Calculations on a N-for-O substitution next to a Si-for-Al substitution in rhombohedral lanthanum aluminum oxide (charge 0, C1 symmetry) with r2SCAN yield a bond length N-Si (at the defect) of 1.786 Å and a net spin moment of 0 μB.

With r²SCAN+rVV10, we obtain for a surface N atom (bonded to 2 Si, and to Al of the adsorbate; 0.4 Å below the adsorbate-free surface's top heavy atom; one of 3 alike) beside reacted AlEt3 (split into Al (on N) and 3 × C2H5 (on Si)) on bare β-Si3N4(0001) (coverage 0.67 per nm²) (remark: the surface is metastable, as it has a lower form; other products may be lower) a bond length N-Si of 1.73 Å and a bond length N-Al (to the adsorbate) of 1.88 Å.